Ca$_{3}$SnS$_{4}$ (Pm$\bar{3}$m) was studied in r²SCAN, where its magnetization M equals 0.00 μ_B/atom.
K$_{16}$Cd$_{8}$Te$_{15}$ (P1) was studied in r²SCAN, where its ion-clamped dielectric constant (r²SCAN) equals 4.73.
the Mg$_{2}$Ni$_{3}$Pt (011) surface (Cmcm) was studied in r²SCAN, where its electron work function equals 4.06 eV.
Ho$_{3}$CuGeS$_{7}$ (P6$_{3}$) was studied in r²SCAN, where its atomic volume equals 20.2 Å3/atom.
the AgScSnSe$_{4}$ (110) surface (Imma) was studied in r²SCAN, where its VBM depth below vacuum equals 5.90 eV.
Mg$_{2}$Sc$_{2}$Ti$_{2}$O$_{9}$ (P$\bar{3}$c1) was studied in HSE06, where its atomic volume equals 10.6 Å3/atom.
Ba$_{2}$ThZrO$_{6}$ (P2$_{1}$/c) was studied in r²SCAN, where its magnetization M equals 0.00 μ_B/atom.
MgCrMoO$_{4}$ (C2) was studied in r²SCAN, where its formation energy from the elements equals -2.36 eV per atom.
Within r²SCAN, the Ta$_{2}$NbRe$_{2}$ (110) surface (I4/mmm) is found to have an electron work function of 4.65 eV.
Within r2SCAN+rVV10, the Sr$_{4}$Bi$_{3}$ (100) surface (I$\bar{4}$3d) is found to have an electron work function of 2.80 eV.
ErCo3Si2(11-21) surface (P6_3/mmc, #194) (spin-unpolarized) was studied in r²SCAN, where its specific surface energy equals 2.31 J m-2.
Within r²SCAN, Ti$_{2}$GaO (P6$_{3}$/mmc) is found to have a bulk modulus K of 165 GPa.
Within r2SCAN+rVV10, K$_{2}$Zn(N$_{3}$)N (I4/m) is found to have a D$_{calc}$ of 2.35 g/cm³, a ΔE vs. competing phases of 143 meV/atom and a cohesive energy of 3.34 eV per atom.
the Tl$_{2}$Si$_{2}$O$_{7}$ (110) surface (C2/m) was studied in r²SCAN, where its specific surface energy equals 0.76 J m-2.
Ga4AsPS3 (Pca21) was studied in r2SCAN+rVV10, where its magnetization M equals 0.00 μ_B/atom.
Within r²SCAN, the LuPa$_{3}$N$_{4}$ (01$\bar{1}$8) surface (R$\bar{3}$m) is found to have a specific surface energy of 1.71 J m-2.